Simulation summary

| crystal | system | theory | remark | Bader charge of the Zn atom [e] | total Bader charge of the ligands [e] | outward displacement of the Zn atom [Å] | length of the Zn atom's shortest bond to the surface [Å] | number of the Zn atom's remaining bonds to the surface |
|---|---|---|---|---|---|---|---|---|
| bare (10$\bar{1}$0) surface of wurtzite ZnO | top Zn atom (originally bonded to 3 O) carrying 1 CF3COO (the surface has 1 H on its O atoms), A = 1.34 nm² per surface cell | r²SCAN+rVV10 | - | 1.34 | -0.74 | 0.32 | 1.92 | 3 |
| ZnF$_2$ surface with (110) orientation | top Zn atom (originally bonded to 5 F) carrying 2 NH3, A = 1.65 nm² per surface cell | r²SCAN+rVV10 | a state may be metastable | 1.42 | 0.27 | 1.21 | 2.05 | 3 |